DFT results

When nitrogen at an interstitial site (N_i) in rock-salt PbSe [#225] is calculated with HSE, the r_min(N–Se), charge state q = 0 is 1.83 angstrom and the r_min(N–Se), charge state q = -1 is 1.86 angstrom.